Relaxed structures from a DFT study of S on O's site next to interstitial F in SiO2 (P3221)

They can include metastable forms and reference structures, such as a clean host or a free molecule. Learned potentials proposed many of the starting structures, and made any amorphous part.

A periodic cell (FO95SSi48, net moment 1 μB), relaxed in r2SCAN:
145
Lattice="-12.2978 4.2601 0 -2.4596 -12.7802 0 7.3787 4.2601 10.8319" pbc="T T T"
Si -6.041 -10.574 0.042
Si -13.514 -6.268 0.003
Si -3.613 -6.244 0.013
Si -10.965 -1.993 0.003
Si -1.116 -1.998 0.016
Si -8.674 2.266 0.101
O -12.003 -6.054 0.533
O -7.106 -6.124 0.572
O -4.579 -1.627 0.629
O -7.138 2.5 0.57
O -2.159 -6.019 0.674
O -9.508 -1.753 0.656
O -11.97 2.474 0.697
O -4.616 -10.371 0.755
O -9.578 -6.88 1.076
O -4.676 1.709 1.118
O -4.622 -6.769 1.158
O -11.984 -2.477 1.161
O -7.005 -2.452 1.163
O -2.157 -2.486 1.154
O -2.123 -10.993 1.256
O -9.524 1.833 1.407
Si -11.024 -6.553 1.717
Si -6.135 1.994 1.742
Si -6.1 -6.55 1.761
Si -1.142 -6.538 1.819
Si -8.476 -2.27 1.788
Si -3.615 -2.219 1.786
Si -3.585 -10.826 1.905
Si -11.033 2.021 1.932
O -8.91 -3.73 2.326
O -11.624 -7.87 2.421
O -6.577 -7.93 2.441
O -1.646 -7.945 2.436
O -4.208 -3.605 2.363
O -6.677 0.626 2.401
O 0.729 -3.631 2.537
O -1.592 0.559 2.561
O -10.895 -5.389 2.837
O -6.081 -5.38 2.878
O -6.034 3.115 2.905
O -1.083 -5.455 3.02
O -8.461 -1.192 2.997
O -3.528 -1.155 2.997
O -3.535 -9.69 3.052
O 1.266 -1.108 3.086
Si -9.912 -4.28 3.462
Si -5.147 -4.232 3.519
Si -7.546 -8.546 3.575
Si -2.582 -8.523 3.623
Si -7.552 0 3.605
Si -10.028 4.29 3.637
Si -0.185 -4.296 3.688
Si -2.588 -0.043 3.685
O -10.758 -3.001 3.981
O -8.48 -7.383 4.188
O -3.527 -7.351 4.194
O -6.077 -3.096 4.189
O -8.486 1.129 4.281
O -3.517 1.128 4.286
O 1.354 1.152 4.343
O -1.149 -3.197 4.361
O -9.092 -4.89 4.711
O -4.211 -4.858 4.677
O -6.567 -0.586 4.746
O -8.991 3.679 4.714
O -1.646 -9.11 4.807
O 0.797 -4.894 4.833
O -4.179 3.613 4.759
O -1.717 -0.688 4.88
Si 1.47 -6.287 5.272
Si -3.672 -6.222 5.331
Si -8.546 -6.267 5.352
Si -6.055 -1.984 5.365
Si -8.491 2.305 5.392
Si -3.611 2.263 5.432
Si -1.197 -2.072 5.522
Si 1.294 2.287 5.486
O -4.565 -1.792 5.948
O -7.097 -6.005 5.998
O -2.23 -5.935 6.015
O -9.404 -1.731 5.973
O -7.017 2.512 6.014
O 0.274 -1.835 6.131
O -2.16 2.542 6.083
O 2.762 2.486 6.125
O -4.671 -6.756 6.486
O -7.063 5.998 6.525
S 0.372 -7.449 6.615
O -6.997 -2.462 6.589
O 2.814 -2.358 6.593
O -4.591 1.759 6.614
O -2.193 -2.565 6.701
O 0.288 1.846 6.667
Si -6.111 -6.52 7.171
Si -8.469 -2.242 7.203
Si -3.691 -2.249 7.231
Si -6.063 2.008 7.22
Si 3.819 1.983 7.244
Si 1.366 -2.184 7.263
Si -1.2 2.004 7.269
Si -1.829 -6.266 7.544
O -1.699 0.578 7.827
O -4.158 4.866 7.808
O -8.974 -3.628 7.855
O -4.338 -3.53 7.933
O -6.6 0.629 7.858
O 3.324 0.597 7.888
O -2.053 -7.804 7.972
O 1.043 -3.566 8.002
O -0.558 -5.511 8.179
O -3.663 -1.069 8.327
F -2.968 -5.534 8.383
O -6.067 -5.428 8.357
O 3.818 -5.373 8.359
O 1.355 -1.021 8.382
O -6.017 3.122 8.391
O 3.962 3.063 8.433
O -1.225 3.03 8.521
Si 2.406 -8.521 9.029
Si 0.056 -4.289 9.031
Si -7.545 0.023 9.02
Si -2.638 -0.028 8.996
Si -5.054 4.26 9.012
Si -5.211 -4.266 9.074
Si 2.343 0.057 9.05
Si -0.383 4.24 9.172
O -1.061 -3.273 9.608
O 1.453 -7.396 9.682
O -6.204 -3.152 9.699
O 3.835 -3.073 9.653
O -3.508 1.125 9.701
O 1.448 1.251 9.654
O -5.967 5.409 9.678
O -1.377 5.267 9.915
O -1.703 -0.756 10.093
O -6.653 -0.615 10.207
O 3.231 -0.59 10.234
O -4.104 3.636 10.161
O 0.728 3.706 10.216
O 5.805 3.666 10.204
O -4.386 -4.893 10.326
O 0.892 -4.889 10.268
Si -1.179 -2.128 10.752
Si 1.345 2.352 10.828
